Relaxed structures from a DFT study of these cases:
- an N vacancy with added F near the interface of h-BN on monolayer MoS2
- an N vacancy near the interface of h-BN on monolayer MoS2

They can include metastable forms and reference structures, such as a clean host or a free molecule. Learned potentials proposed many of the starting structures, and made any amorphous part.

A periodic cell (B126FMo26N125S52, charge +2), relaxed in HSE06+D3(BJ):
330
Lattice="11.4384 0 0 0 19.8119 0 0 0 16.3476" pbc="T T T"
S 7.58 1.576 1.544
S 4.5 2.34 1.546
S 1.425 3.103 1.545
S 9.785 3.865 1.541
S 6.701 4.628 1.542
S 3.622 5.393 1.543
S 0.547 6.155 1.542
S 8.906 6.918 1.544
S 5.823 7.682 1.546
S 2.744 8.444 1.547
S 11.107 9.206 1.549
S 2.302 0.052 1.559
S 10.665 0.813 1.55
S 8.027 9.969 1.552
S 4.944 10.729 1.554
S 1.865 11.49 1.559
S 10.226 12.253 1.561
S 7.144 13.011 1.56
S 4.061 13.771 1.566
S 0.984 14.534 1.573
S 9.343 15.294 1.567
S 6.259 16.052 1.562
S 3.179 16.815 1.571
S 0.105 17.576 1.571
S 8.461 18.337 1.556
S 5.378 19.101 1.555
Mo 8.899 0.311 3.08
Mo 5.821 1.072 3.08
Mo 2.743 1.836 3.083
Mo 11.102 2.598 3.076
Mo 8.022 3.358 3.074
Mo 4.942 4.121 3.076
Mo 1.864 4.884 3.076
Mo 10.225 5.645 3.074
Mo 7.144 6.407 3.076
Mo 4.063 7.17 3.078
Mo 0.986 7.931 3.079
Mo 9.347 8.694 3.081
Mo 6.266 9.456 3.083
Mo 3.185 10.216 3.086
Mo 0.106 10.977 3.09
Mo 8.465 11.74 3.091
Mo 5.384 12.5 3.093
Mo 2.304 13.261 3.103
Mo 10.663 14.025 3.104
Mo 7.582 14.786 3.096
Mo 4.502 15.548 3.103
Mo 1.424 16.309 3.112
Mo 9.778 17.074 3.1
Mo 6.7 17.836 3.089
Mo 3.622 18.597 3.098
Mo 0.542 19.362 3.095
S 2.304 0.066 4.624
S 10.656 0.829 4.613
S 7.581 1.585 4.609
S 4.503 2.347 4.611
S 1.422 3.11 4.609
S 9.782 3.868 4.606
S 6.703 4.628 4.607
S 3.622 5.392 4.609
S 0.545 6.152 4.609
S 8.906 6.912 4.609
S 5.824 7.675 4.611
S 2.744 8.435 4.614
S 11.106 9.195 4.617
S 8.027 9.959 4.617
S 4.945 10.719 4.619
S 1.865 11.475 4.625
S 10.223 12.24 4.628
S 7.144 13.005 4.624
S 4.068 13.764 4.632
S 0.984 14.527 4.646
S 9.337 15.294 4.632
S 6.265 16.059 4.626
S 3.187 16.822 4.643
S 0.099 17.587 4.64
S 8.455 18.353 4.618
S 5.385 19.112 4.621
N 8.491 0.325 7.836
B 7.925 17.297 7.848
N 6.856 18.242 7.85
B 9.562 19.213 7.845
B 7.124 19.662 7.844
B 4.679 0.306 7.903
B 2.24 0.793 7.93
N 6.038 0.782 7.867
N 3.593 1.248 7.916
B 11.219 1.304 7.865
N 1.15 1.727 7.883
B 8.767 1.751 7.863
B 6.319 2.206 7.894
N 10.131 2.219 7.867
B 3.875 2.676 7.902
N 7.682 2.679 7.903
N 5.235 3.144 7.923
B 1.429 3.157 7.873
N 2.79 3.617 7.892
B 10.412 3.639 7.893
N 0.339 4.093 7.881
B 7.962 4.099 7.948
N 9.324 4.57 7.944
B 3.069 5.038 7.909
B 0.617 5.513 7.895
N 1.98 5.978 7.896
N 10.967 6.453 7.925
B 2.258 7.394 7.896
N 3.62 7.863 7.921
B 11.244 7.867 7.911
N 1.169 8.338 7.882
N 10.156 8.812 7.93
B 3.899 9.274 7.898
B 1.446 9.748 7.87
N 5.26 9.748 7.919
N 2.809 10.219 7.862
B 10.433 10.223 7.903
N 0.357 10.699 7.883
B 7.987 10.694 7.912
B 5.537 11.157 7.884
N 9.35 11.176 7.902
B 3.088 11.624 7.866
N 6.898 11.639 7.886
B 0.634 12.104 7.922
N 4.447 12.102 7.873
N 1.996 12.574 7.908
B 9.627 12.584 7.908
B 7.17 13.047 7.867
B 4.724 13.506 7.898
N 8.537 13.533 7.896
N 6.08 13.991 7.865
B 8.793 14.934 7.912
B 6.343 15.398 7.857
N 7.707 15.882 7.862
N 5.252 16.346 7.903
B 10.277 16.812 7.942
B 5.5 17.762 7.905
N 9.299 17.787 7.864
B 0.599 18.857 7.948
N 10.932 19.681 7.874
B 5.515 4.565 7.957
N 6.876 5.036 7.989
N 4.43 5.505 7.954
B 9.603 5.987 7.957
B 7.156 6.452 8.001
B 4.708 6.921 7.96
N 8.517 6.926 7.997
N 6.069 7.394 7.997
B 8.795 8.339 7.966
B 6.348 8.806 7.962
N 7.709 9.284 7.962
N 10.993 13.071 7.973
N 3.635 14.452 8.017
N 10.185 15.429 8.023
F 0.223 17.398 7.979
N 4.399 18.693 7.964
N 1.954 19.15 8.031
B 2.284 13.959 8.06
B 11.283 14.46 8.14
B 3.919 15.856 8.058
B 3.065 18.202 8.14
N 1.205 14.898 8.384
N 2.839 16.791 8.384
B 1.762 16.066 8.992
N 1.494 16.3 10.57
B 0.36 17.283 10.929
B 1.195 14.845 11.02
B 2.891 16.804 11.018
N 0.659 18.665 11.049
B 10.185 15.367 11.143
N 10.472 16.788 11.05
B 2.024 19.154 11.14
B 8.553 0.284 11.232
N 2.29 0.742 11.209
N 11.279 1.214 11.212
B 1.2 1.695 11.227
N 8.827 1.691 11.239
B 10.187 2.167 11.24
N 1.472 3.102 11.245
N 10.46 3.575 11.248
N 2.291 13.961 11.186
B 3.662 14.422 11.211
N 11.283 14.431 11.155
N 8.835 14.904 11.217
N 3.925 15.847 11.182
B 7.742 15.846 11.242
N 8.018 17.26 11.223
B 9.37 17.738 11.171
N 3.109 18.199 11.152
B 4.482 18.679 11.244
N 9.647 19.144 11.177
N 7.196 19.617 11.247
B 11.001 19.624 11.167
N 4.743 0.275 11.259
B 6.106 0.753 11.264
B 3.655 1.223 11.251
N 6.375 2.162 11.259
N 3.923 2.631 11.258
B 7.736 2.639 11.256
B 5.285 3.109 11.264
B 2.834 3.579 11.257
N 8.008 4.049 11.255
B 0.382 4.051 11.253
N 5.556 4.52 11.261
B 9.369 4.523 11.257
N 3.105 4.991 11.259
B 6.918 4.995 11.262
N 0.655 5.462 11.256
B 4.467 5.465 11.264
B 2.016 5.936 11.262
N 9.642 5.935 11.258
N 7.19 6.408 11.261
B 11.003 6.407 11.261
N 4.739 6.879 11.264
B 8.552 6.879 11.264
N 2.288 7.351 11.264
B 6.101 7.351 11.267
B 3.65 7.822 11.268
N 11.276 7.822 11.264
B 1.199 8.292 11.269
N 8.825 8.296 11.266
N 6.374 8.768 11.268
B 10.186 8.764 11.271
N 3.923 9.24 11.271
B 7.736 9.237 11.271
N 1.473 9.71 11.273
B 5.285 9.709 11.274
B 2.834 10.178 11.278
N 10.46 10.183 11.274
B 0.383 10.646 11.277
N 8.01 10.656 11.273
N 5.559 11.129 11.274
B 9.371 11.121 11.278
N 3.107 11.6 11.277
B 6.921 11.595 11.276
N 0.657 12.07 11.264
B 4.471 12.066 11.275
B 2.018 12.529 11.261
N 9.646 12.543 11.269
N 7.196 13.017 11.27
B 11.005 13 11.25
N 4.743 13.489 11.26
B 8.556 13.481 11.261
B 6.109 13.956 11.269
N 6.381 15.375 11.262
B 5.3 16.319 11.252
N 5.564 17.731 11.252
B 6.927 18.207 11.252
B 8.013 4.049 14.55
N 6.924 4.991 14.521
B 9.646 5.935 14.549
B 7.196 6.406 14.517
N 8.557 6.878 14.52
N 6.107 7.348 14.528
B 2.293 13.952 14.532
N 3.654 14.425 14.53
B 11.28 14.423 14.528
N 1.204 14.896 14.479
N 10.191 15.367 14.523
B 3.926 15.839 14.521
B 1.476 16.31 14.473
N 2.836 16.783 14.468
B 10.462 16.782 14.514
N 0.386 17.254 14.458
N 9.374 17.725 14.549
B 3.109 18.198 14.512
B 0.658 18.67 14.506
N 2.019 19.14 14.508
N 11.008 19.612 14.542
B 4.743 0.274 14.591
N 8.557 0.272 14.602
B 2.292 0.746 14.57
N 6.105 0.745 14.61
N 3.654 1.216 14.59
B 11.28 1.218 14.582
N 1.203 1.687 14.589
B 8.829 1.69 14.597
B 6.379 2.162 14.596
N 10.191 2.16 14.592
B 3.928 2.633 14.603
N 7.74 2.633 14.581
B 1.476 3.105 14.613
N 5.29 3.104 14.583
N 2.839 3.575 14.611
B 10.463 3.578 14.588
N 0.386 4.048 14.607
B 5.563 4.52 14.556
N 9.374 4.52 14.55
B 3.112 4.992 14.603
B 0.659 5.464 14.607
N 4.473 5.462 14.565
N 2.022 5.934 14.615
N 11.007 6.406 14.583
B 4.746 6.877 14.563
B 2.294 7.349 14.62
N 3.656 7.82 14.6
B 11.28 7.821 14.604
N 1.204 8.292 14.632
B 8.829 8.291 14.556
B 6.379 8.762 14.561
N 10.19 8.764 14.591
B 3.928 9.234 14.614
N 7.74 9.235 14.563
B 1.476 9.707 14.637
N 5.289 9.706 14.596
N 2.838 10.18 14.635
B 10.463 10.178 14.616
B 8.012 10.648 14.606
N 0.387 10.652 14.629
B 5.561 11.12 14.617
N 9.374 11.123 14.614
B 3.11 11.593 14.614
N 6.923 11.594 14.62
B 0.659 12.065 14.598
N 4.471 12.067 14.611
N 2.021 12.539 14.578
B 9.646 12.536 14.607
B 7.195 13.008 14.624
N 11.009 13.01 14.572
B 4.743 13.48 14.59
N 8.557 13.481 14.608
N 6.105 13.953 14.605
B 8.829 14.895 14.583
B 6.377 15.367 14.593
N 7.74 15.839 14.589
N 5.287 16.311 14.555
B 8.011 17.254 14.587
B 5.56 17.726 14.576
N 6.922 18.197 14.6
N 4.47 18.669 14.553
B 9.646 19.142 14.57
B 7.195 19.614 14.611

A periodic cell (B126FMo26N125S52, charge +2), relaxed in HSE06+D3(BJ):
330
Lattice="11.4384 0 0 0 19.8119 0 0 0 16.3476" pbc="T T T"
S 7.631 4.11 1.548
S 4.549 4.875 1.548
S 1.471 5.638 1.547
S 9.833 6.399 1.546
S 6.751 7.162 1.546
S 3.669 7.926 1.547
S 0.593 8.688 1.547
S 8.954 9.451 1.548
S 5.871 10.213 1.549
S 0.151 0.301 1.566
S 8.508 1.063 1.556
S 5.428 1.826 1.554
S 2.35 2.59 1.554
S 10.711 3.35 1.552
S 2.79 10.974 1.551
S 11.151 11.737 1.554
S 8.071 12.499 1.554
S 4.989 13.258 1.557
S 1.909 14.021 1.565
S 10.268 14.784 1.567
S 7.186 15.542 1.561
S 4.104 16.302 1.568
S 1.027 17.066 1.58
S 9.387 17.826 1.568
S 6.306 18.589 1.561
S 3.226 19.352 1.567
Mo 6.747 0.559 3.09
Mo 3.671 1.323 3.091
Mo 0.591 2.086 3.091
Mo 8.949 2.845 3.085
Mo 5.87 3.607 3.083
Mo 2.791 4.371 3.083
Mo 11.15 5.131 3.081
Mo 8.071 5.891 3.08
Mo 4.99 6.655 3.08
Mo 1.911 7.418 3.08
Mo 10.272 8.178 3.08
Mo 7.192 8.94 3.081
Mo 4.11 9.702 3.083
Mo 1.032 10.463 3.084
Mo 9.391 11.225 3.085
Mo 6.311 11.986 3.087
Mo 3.23 12.746 3.092
Mo 0.149 13.508 3.096
Mo 8.507 14.271 3.094
Mo 5.428 15.032 3.095
Mo 2.349 15.794 3.109
Mo 10.704 16.558 3.109
Mo 7.624 17.321 3.097
Mo 4.549 18.083 3.098
Mo 1.469 18.848 3.108
Mo 9.825 19.61 3.097
S 0.145 0.316 4.629
S 8.504 1.074 4.622
S 5.432 1.835 4.62
S 2.352 2.6 4.62
S 10.708 3.359 4.617
S 7.63 4.116 4.615
S 4.55 4.879 4.614
S 1.47 5.642 4.614
S 9.832 6.4 4.613
S 6.751 7.161 4.613
S 3.669 7.923 4.614
S 0.592 8.684 4.615
S 8.953 9.445 4.615
S 5.871 10.207 4.616
S 2.79 10.965 4.619
S 11.149 11.725 4.621
S 8.07 12.489 4.62
S 4.992 13.249 4.622
S 1.91 14.005 4.63
S 10.262 14.771 4.63
S 7.186 15.539 4.626
S 4.116 16.301 4.631
S 9.378 17.834 4.631
S 6.308 18.596 4.626
S 3.236 19.362 4.63
S 1.028 17.067 4.651
B 5.396 0.234 7.895
N 9.202 0.223 7.921
B 2.958 0.741 7.934
N 6.753 0.696 7.88
B 0.487 1.218 7.938
N 4.309 1.175 7.901
N 1.853 1.647 7.923
B 9.472 1.654 7.906
B 7.027 2.12 7.891
N 10.835 2.121 7.909
B 4.583 2.601 7.897
N 8.389 2.585 7.896
B 2.13 3.077 7.893
N 5.942 3.059 7.903
N 3.491 3.531 7.898
B 11.112 3.547 7.891
N 1.037 4.004 7.882
B 8.662 4.008 7.919
B 6.215 4.479 7.942
N 10.023 4.476 7.907
B 3.765 4.951 7.922
B 1.312 5.423 7.891
N 2.674 5.887 7.913
B 10.297 5.894 7.922
N 0.221 6.359 7.901
B 2.948 7.3 7.933
B 0.494 7.772 7.907
N 1.857 8.241 7.909
N 10.842 8.714 7.92
B 2.13 9.649 7.905
N 3.491 10.121 7.926
B 11.113 10.121 7.902
N 1.038 10.596 7.884
B 8.66 10.59 7.94
B 6.212 11.057 7.942
N 10.023 11.068 7.907
B 3.768 11.523 7.907
N 7.571 11.536 7.928
B 1.312 11.995 7.889
N 5.123 12.006 7.91
N 2.673 12.473 7.892
B 10.289 12.469 7.898
B 7.836 12.939 7.893
N 0.219 12.952 7.9
B 5.4 13.409 7.886
N 9.201 13.419 7.896
B 2.966 13.858 7.91
N 6.754 13.894 7.876
B 0.484 14.334 7.942
N 4.306 14.366 7.897
B 9.444 14.814 7.913
B 7.022 15.299 7.877
B 4.605 15.763 7.908
N 8.385 15.783 7.902
N 5.94 16.256 7.887
B 8.621 17.195 7.922
B 6.206 17.671 7.893
N 7.563 18.147 7.899
N 5.116 18.62 7.91
B 7.833 19.568 7.898
N 7.576 4.944 7.957
N 5.126 5.415 7.962
B 7.848 6.36 7.985
B 5.399 6.829 7.991
N 9.208 6.831 7.966
N 6.759 7.299 8.015
N 4.309 7.768 7.977
B 9.48 8.242 7.959
B 7.03 8.709 8.002
B 4.582 9.177 7.968
N 8.39 9.184 7.982
N 5.94 9.651 7.988
N 1.848 14.824 7.955
N 10.837 15.297 7.963
B 2.278 16.118 7.988
N 3.496 16.737 7.965
B 10.919 16.66 7.999
N 10.01 17.684 7.979
B 3.782 18.157 7.957
B 1.346 18.842 8.018
N 2.683 19.099 7.985
B 10.267 19.112 7.97
N 0.2 19.577 7.994
F 1.028 17.193 8.05
N 5.398 0.212 11.246
B 9.208 0.216 11.25
N 2.946 0.683 11.235
N 0.495 1.155 11.236
N 9.482 1.627 11.25
N 2.946 13.891 11.235
N 0.495 14.363 11.222
B 4.31 14.36 11.248
B 1.858 14.829 11.231
N 9.483 14.835 11.234
N 7.032 15.307 11.245
B 10.843 15.302 11.231
N 4.581 15.779 11.231
B 8.393 15.777 11.247
N 2.13 16.25 11.189
B 5.945 16.25 11.249
B 3.496 16.722 11.229
N 11.117 16.722 11.189
B 1.041 17.193 11.216
N 8.666 17.194 11.231
N 6.215 17.666 11.241
B 10.024 17.667 11.231
N 3.764 18.137 11.22
B 7.576 18.139 11.25
N 1.313 18.608 11.189
B 5.129 18.611 11.247
B 2.678 19.084 11.231
N 10.3 19.081 11.222
B 0.221 19.557 11.232
N 7.849 19.552 11.245
B 6.76 0.687 11.257
B 4.31 1.159 11.254
B 1.857 1.631 11.251
N 7.031 2.098 11.256
B 10.843 2.103 11.256
N 4.58 2.57 11.255
B 8.392 2.574 11.262
N 2.128 3.041 11.253
B 5.942 3.045 11.263
B 3.49 3.516 11.262
N 11.116 3.513 11.257
B 1.039 3.987 11.262
N 8.665 3.985 11.261
N 6.213 4.456 11.262
B 10.026 4.459 11.264
N 3.762 4.928 11.261
B 7.575 4.93 11.266
N 1.311 5.399 11.261
B 5.124 5.401 11.266
B 2.672 5.872 11.266
N 10.298 5.871 11.263
B 0.221 6.343 11.266
N 7.847 6.343 11.264
N 5.396 6.815 11.265
B 9.208 6.815 11.267
N 2.945 7.286 11.264
B 6.757 7.286 11.268
N 0.494 7.758 11.264
B 4.306 7.757 11.268
B 1.855 8.228 11.267
N 9.481 8.23 11.264
N 7.03 8.702 11.265
B 10.843 8.7 11.267
N 4.579 9.173 11.265
B 8.392 9.172 11.268
N 2.128 9.645 11.263
B 5.941 9.643 11.268
B 3.49 10.114 11.266
N 11.116 10.117 11.261
B 1.039 10.585 11.264
N 8.665 10.589 11.262
N 6.213 11.061 11.262
B 10.026 11.057 11.263
N 3.763 11.532 11.258
B 7.575 11.529 11.265
N 1.312 12.004 11.251
B 5.125 12.001 11.263
B 2.674 12.471 11.256
N 10.299 12.476 11.251
B 0.222 12.942 11.251
N 7.848 12.948 11.255
N 5.397 13.42 11.251
B 9.209 13.415 11.255
B 6.759 13.889 11.257
B 7.851 6.335 14.54
B 5.401 6.806 14.536
N 6.761 7.277 14.511
N 4.311 7.748 14.55
B 7.033 8.691 14.528
N 8.394 9.164 14.546
N 5.944 9.635 14.541
N 10.847 15.296 14.548
B 2.131 16.239 14.529
N 3.492 16.712 14.543
B 11.119 16.711 14.525
N 1.042 17.183 14.494
N 10.03 17.654 14.536
B 1.314 18.598 14.516
N 2.675 19.069 14.532
N 0.224 19.541 14.527
B 5.399 0.202 14.617
N 9.213 0.2 14.591
B 2.947 0.673 14.577
N 6.761 0.672 14.634
B 0.497 1.145 14.574
N 4.309 1.144 14.609
N 1.858 1.615 14.585
B 9.484 1.617 14.609
B 7.034 2.089 14.628
N 10.846 2.087 14.601
B 4.582 2.561 14.617
N 8.395 2.56 14.621
B 2.131 3.032 14.616
N 5.944 3.033 14.616
N 3.493 3.503 14.614
B 11.118 3.504 14.62
N 1.042 3.975 14.627
B 8.667 3.977 14.601
B 6.217 4.449 14.58
N 10.029 4.448 14.608
B 3.767 4.92 14.596
N 7.579 4.92 14.565
B 1.315 5.391 14.624
N 5.128 5.391 14.56
N 2.677 5.862 14.605
B 10.301 5.864 14.597
N 0.225 6.334 14.617
N 9.212 6.806 14.556
B 2.95 7.277 14.591
B 0.497 7.749 14.617
N 1.86 8.22 14.616
B 9.484 8.221 14.568
N 10.845 8.692 14.606
B 4.583 9.162 14.562
B 2.132 9.634 14.622
N 3.494 10.106 14.601
B 11.118 10.106 14.623
N 1.042 10.579 14.64
B 8.667 10.577 14.586
B 6.216 11.048 14.582
N 10.028 11.05 14.616
B 3.766 11.521 14.613
N 7.577 11.521 14.593
B 1.314 11.993 14.628
N 5.127 11.993 14.607
N 2.676 12.466 14.62
B 10.301 12.465 14.617
N 0.225 12.939 14.612
B 7.85 12.936 14.617
B 5.399 13.408 14.619
N 9.212 13.409 14.612
B 2.948 13.881 14.595
N 6.761 13.881 14.625
B 0.497 14.352 14.572
N 4.309 14.353 14.601
N 1.859 14.825 14.553
B 9.485 14.823 14.59
B 7.033 15.295 14.619
B 4.581 15.768 14.589
N 8.396 15.768 14.596
N 5.943 16.24 14.608
B 8.668 17.182 14.583
B 6.216 17.654 14.609
B 3.764 18.127 14.558
N 7.578 18.125 14.606
N 5.125 18.598 14.595
B 10.301 19.069 14.552
B 7.851 19.541 14.615

A periodic cell (B126FMo26N125S52, charge +1, net moment 1 μB), relaxed in HSE06+D3(BJ):
330
Lattice="11.4384 0 0 0 19.8119 0 0 0 16.3476" pbc="T T T"
S 6.415 1.329 1.548
S 3.333 2.09 1.547
S 0.259 2.851 1.547
S 8.618 3.616 1.547
S 5.537 4.377 1.547
S 2.457 5.136 1.547
S 10.815 5.9 1.548
S 7.735 6.663 1.55
S 9.502 0.561 1.554
S 4.658 7.423 1.55
S 1.577 8.186 1.552
S 9.933 8.95 1.553
S 6.856 9.71 1.553
S 3.779 10.472 1.555
S 0.697 11.237 1.557
S 9.054 11.996 1.556
S 5.975 12.755 1.555
S 2.895 13.52 1.559
S 11.255 14.282 1.563
S 8.175 15.038 1.557
S 5.09 15.799 1.556
S 2.011 16.567 1.564
S 10.379 17.327 1.563
S 7.296 18.086 1.553
S 4.207 18.85 1.555
S 1.134 19.609 1.563
Mo 7.734 0.058 3.082
Mo 4.654 0.822 3.082
Mo 1.577 1.584 3.082
Mo 9.938 2.346 3.081
Mo 6.857 3.107 3.08
Mo 3.777 3.868 3.08
Mo 0.697 4.63 3.081
Mo 9.056 5.392 3.081
Mo 5.977 6.153 3.082
Mo 2.897 6.913 3.083
Mo 11.255 7.677 3.084
Mo 8.175 8.439 3.085
Mo 5.097 9.2 3.086
Mo 2.018 9.963 3.088
Mo 10.374 10.725 3.089
Mo 7.295 11.486 3.088
Mo 4.217 12.248 3.09
Mo 1.137 13.01 3.094
Mo 9.493 13.771 3.093
Mo 6.414 14.531 3.089
Mo 3.333 15.296 3.092
Mo 0.255 16.058 3.099
Mo 8.614 16.817 3.089
Mo 5.534 17.58 3.085
Mo 2.453 18.342 3.1
Mo 10.814 19.105 3.1
S 9.489 0.575 4.617
S 6.415 1.333 4.613
S 3.337 2.095 4.614
S 0.257 2.856 4.614
S 8.617 3.617 4.613
S 5.537 4.375 4.614
S 2.457 5.135 4.614
S 10.815 5.897 4.615
S 7.735 6.659 4.616
S 4.658 7.419 4.617
S 1.577 8.181 4.618
S 9.933 8.945 4.619
S 6.856 9.706 4.62
S 3.78 10.468 4.621
S 0.697 11.231 4.623
S 9.052 11.992 4.623
S 5.976 12.754 4.622
S 2.898 13.517 4.625
S 11.253 14.277 4.628
S 8.172 15.039 4.622
S 5.094 15.803 4.62
S 2.012 16.565 4.635
S 10.373 17.325 4.632
S 7.293 18.091 4.617
S 4.222 18.856 4.616
S 1.136 19.61 4.629
B 1.055 19.011 7.142
N 2.389 19.274 7.577
N 11.354 19.745 7.59
B 2.662 0.876 7.77
B 0.192 1.35 7.766
N 1.56 1.802 7.778
B 3.445 18.322 7.799
B 10.018 19.255 7.82
B 5.098 0.372 7.942
N 8.922 0.36 7.938
N 4.016 1.32 7.906
B 9.183 1.787 7.913
N 10.54 2.267 7.881
B 4.286 2.738 7.915
N 8.093 2.722 7.934
B 1.832 3.217 7.862
N 5.646 3.198 7.932
N 3.194 3.676 7.896
B 10.815 3.684 7.901
B 8.365 4.142 7.913
N 0.739 4.15 7.896
B 5.916 4.615 7.911
N 9.725 4.617 7.915
B 3.464 5.091 7.922
N 7.276 5.084 7.902
B 1.011 5.564 7.942
N 4.825 5.557 7.916
B 9.997 6.032 7.934
B 7.546 6.5 7.904
B 5.095 6.971 7.925
N 8.907 6.972 7.925
N 6.455 7.441 7.906
B 9.177 8.383 7.943
B 6.725 8.854 7.91
N 8.086 9.325 7.916
N 5.633 9.797 7.917
B 8.353 10.735 7.911
B 5.903 11.207 7.9
N 9.716 11.206 7.939
B 3.459 11.669 7.94
N 7.263 11.681 7.885
N 4.814 12.156 7.905
N 2.365 12.612 7.936
B 9.98 12.611 7.926
B 7.527 13.089 7.888
N 11.347 13.083 7.947
B 5.087 13.566 7.898
N 8.89 13.559 7.896
B 2.65 14.006 7.912
N 6.445 14.046 7.895
N 3.992 14.517 7.906
N 1.542 14.952 7.945
B 9.139 14.96 7.922
B 6.71 15.458 7.93
B 4.268 15.929 7.918
N 8.08 15.932 7.949
N 5.621 16.407 7.944
N 3.148 16.89 7.919
N 4.807 18.764 7.936
N 6.463 0.833 7.986
B 6.732 2.254 7.952
N 2.373 6.031 7.953
N 11.358 6.502 7.967
B 2.643 7.442 7.982
B 0.191 7.913 7.996
N 4.004 7.912 7.963
N 1.552 8.383 8.016
N 10.538 8.854 7.987
B 4.275 9.322 7.956
B 1.824 9.791 8.005
N 3.184 10.264 7.981
B 10.808 10.262 7.981
N 0.731 10.734 8
B 1.004 12.136 7.962
B 0.174 14.472 7.957
N 10.52 15.425 7.962
B 1.891 16.293 8.014
B 10.697 16.798 8.043
B 8.352 17.345 7.972
B 5.901 17.823 7.973
N 9.752 17.819 7.961
N 7.273 18.288 7.998
B 7.552 19.707 7.989
F 0.692 17.14 8.374
N 5.092 0.367 11.243
B 8.904 0.369 11.25
N 2.641 0.838 11.235
B 6.454 0.841 11.25
N 0.19 1.31 11.236
B 4.003 1.312 11.244
B 1.551 1.783 11.24
N 9.177 1.782 11.245
B 10.538 2.255 11.245
N 4.275 2.725 11.247
N 1.823 3.196 11.243
N 10.811 3.668 11.249
N 5.909 17.82 11.249
N 3.458 18.292 11.245
B 4.821 18.766 11.25
B 2.369 19.238 11.249
N 9.995 19.235 11.246
N 7.543 19.707 11.246
B 11.356 19.709 11.249
N 6.726 2.254 11.25
B 8.087 2.727 11.253
B 5.636 3.198 11.254
B 3.185 3.669 11.251
B 0.734 4.141 11.252
N 8.36 4.14 11.256
N 5.909 4.612 11.258
B 9.721 4.613 11.257
N 3.457 5.083 11.257
B 7.27 5.084 11.261
N 1.006 5.555 11.258
B 4.819 5.555 11.262
B 2.368 6.027 11.261
N 9.993 6.027 11.261
N 7.542 6.499 11.264
B 11.355 6.498 11.263
N 5.091 6.97 11.264
B 8.904 6.97 11.266
N 2.64 7.442 11.264
B 6.453 7.441 11.266
N 0.189 7.914 11.266
B 4.002 7.913 11.267
B 1.551 8.384 11.268
N 9.176 8.385 11.267
N 6.725 8.857 11.266
B 10.538 8.856 11.269
N 4.274 9.329 11.267
B 8.087 9.328 11.269
N 1.823 9.801 11.268
B 5.636 9.799 11.269
B 3.185 10.271 11.271
N 10.81 10.272 11.269
B 0.734 10.742 11.273
N 8.36 10.744 11.268
N 5.909 11.216 11.267
B 9.721 11.214 11.273
N 3.458 11.688 11.269
B 7.27 11.686 11.271
N 1.007 12.16 11.271
B 4.82 12.158 11.271
B 2.369 12.629 11.275
N 9.994 12.631 11.271
N 7.543 13.103 11.268
B 11.356 13.1 11.278
N 5.092 13.575 11.266
B 8.904 13.572 11.274
N 2.641 14.047 11.27
B 6.454 14.045 11.27
N 0.19 14.518 11.271
B 4.004 14.517 11.271
B 1.553 14.987 11.278
N 9.178 14.99 11.268
N 6.727 15.462 11.261
B 10.538 15.46 11.277
N 4.275 15.934 11.258
B 8.088 15.933 11.268
N 1.824 16.405 11.256
B 5.638 16.406 11.261
B 3.189 16.878 11.263
N 10.812 16.877 11.255
N 8.361 17.349 11.255
B 0.736 17.351 11.274
B 9.72 17.823 11.262
B 7.271 18.294 11.255
N 1.007 18.763 11.252
B 5.092 0.368 14.546
N 8.903 0.369 14.541
N 6.453 0.84 14.525
B 2.64 7.445 14.547
B 0.191 7.916 14.536
N 1.551 8.388 14.515
N 10.54 8.859 14.546
B 1.823 9.802 14.529
N 0.734 10.746 14.538
B 8.359 17.351 14.549
B 5.909 17.822 14.535
N 7.27 18.294 14.511
N 4.82 18.765 14.539
B 7.542 19.709 14.52
B 2.641 0.841 14.609
B 0.189 1.313 14.618
N 4.003 1.311 14.583
N 1.551 1.784 14.631
B 9.176 1.784 14.577
B 6.725 2.255 14.567
N 10.538 2.255 14.61
B 4.275 2.727 14.601
N 8.087 2.726 14.581
B 1.824 3.2 14.625
N 5.636 3.198 14.595
N 3.186 3.671 14.619
B 10.811 3.671 14.616
N 0.735 4.143 14.618
B 8.36 4.142 14.611
B 5.908 4.614 14.617
N 9.722 4.614 14.613
B 3.457 5.087 14.603
N 7.271 5.085 14.625
B 1.007 5.559 14.583
N 4.819 5.558 14.612
N 2.369 6.031 14.572
B 9.995 6.03 14.595
B 7.543 6.501 14.624
N 11.357 6.502 14.562
B 5.091 6.974 14.603
N 8.906 6.973 14.604
N 6.453 7.445 14.622
N 4.002 7.917 14.566
B 9.178 8.387 14.589
B 6.726 8.86 14.62
B 4.274 9.331 14.574
N 8.088 9.331 14.614
N 5.635 9.803 14.612
N 3.184 10.275 14.55
B 10.811 10.273 14.557
B 8.361 10.745 14.62
B 5.908 11.217 14.629
N 9.722 11.217 14.597
B 3.457 11.688 14.589
N 7.271 11.689 14.644
B 1.006 12.16 14.58
N 4.818 12.161 14.622
N 2.367 12.632 14.594
B 9.994 12.632 14.615
B 7.543 13.105 14.638
N 11.355 13.104 14.608
B 5.091 13.576 14.628
N 8.905 13.577 14.631
B 2.64 14.047 14.623
N 6.454 14.049 14.629
B 0.189 14.519 14.628
N 4.002 14.52 14.622
N 1.551 14.991 14.633
B 9.176 14.992 14.613
B 6.726 15.464 14.591
N 10.538 15.464 14.619
B 4.276 15.935 14.601
N 8.087 15.936 14.578
B 1.824 16.407 14.628
N 5.637 16.407 14.565
N 3.186 16.879 14.604
B 10.81 16.88 14.607
N 0.734 17.351 14.62
N 9.721 17.823 14.564
B 3.459 18.294 14.585
B 1.006 18.766 14.615
N 2.369 19.237 14.606
B 9.993 19.238 14.569
N 11.354 19.709 14.603
